Calculated properties

compound; space group; system; theory; remark; substitution energy E_sub [eV]
rock-salt tin selenide; Fm-3m, #225; copper incorporated on the tin sublattice (Cu_{Sn}), 1/16 substitution; TM; doubtful: it includes the strain energy of another functional's geometry; 1.33